{"formula": "lutetium tellurate", "sg": "P321", "xc": "r²SCAN", "density [g/cc]": 8.09, "ΔE vs. competing phases [meV per atom]": -86, "cohesive energy [eV per atom]": 5.86}